Simulation summary

| Crystal | System | Method | Remark | C_Q(¹¹⁵In) [MHz] |
|---|---|---|---|---|
| a-InGaO (In:Ga = 2:1) | In atom (bonded to 6 O; 2.82 Å from the defect) at interstitial H (charge -1; as H on metal; nearest metals In at 1.7 Å, Ga at 2.6 Å, In at 2.8 Å, In at 3.0 Å and In at 3.4 Å) | LAK on r2SCAN geometries | such values missed their lab check, which had only other elements; a learned potential made the glass; usually not the lowest form at this charge; includes a lasting rearrangement of the glass | -179 |
| a-InZnO (In:Zn = 2:1) | In atom (bonded to 6 O; 2.56 Å from the defect) at interstitial H (charge -1; as a hydroxyl; nearest metals Zn at 2.5 Å, In at 2.6 Å, In at 2.6 Å, Zn at 2.7 Å and In at 2.9 Å) | HSE06 on r2SCAN geometries | such values missed their lab check, which had only other elements; a learned potential made the glass; it may ionize in a larger cell; metals trap two of the electrons, and in HSE06 such forms are almost never as stable as charge +1; includes a lasting rearrangement of the glass | -133 |
| a-InZnO (In:Zn = 5:1) | In atom (bonded to 6 O; 3.64 Å from the defect) at an O vacancy holding two H (charge +2; as one H on metal and a hydroxyl; the missing O was bonded to 2 In and 1 Zn; nearest metals Zn at 1.9 Å, In at 2.3 Å, In at 2.5 Å, Zn at 2.7 Å and In at 3.4 Å) | LAK on r2SCAN geometries | such values missed their lab check, which had only other elements; a learned potential made the glass | 166 |
| amorphous form of In2O3 | In atom (bonded to 6 O at 2.06 to 2.33 Å), defect-free, melt-quenched sample 5 | HSE06 on r2SCAN geometries | such values missed their lab check, which had only other elements; a learned potential made the glass | -192 |